Simulation summary

Calculations on MgRu₃Ta₈ [P4/mmm] with BEEF-vdW yield an E_f of -0.10 eV atom⁻¹.

Calculations on Co₂FeNiPd [P1̄] (P-1 order with 60% unlike pairs) with PET-OMat-S (machine-learned potential) yield an E_f of 0.03 eV atom⁻¹.

With r2SCAN meta-GGA, we obtain for C₂Cu₃Ni₃ [R32] (remark: doubtful: it includes the strain energy of another functional's geometry) an E_f of 0.28 eV atom⁻¹.

Calculations on TaCoIr [P63/mmc] with r2SCAN+rVV10 yield an E_f of -0.43 eV atom⁻¹.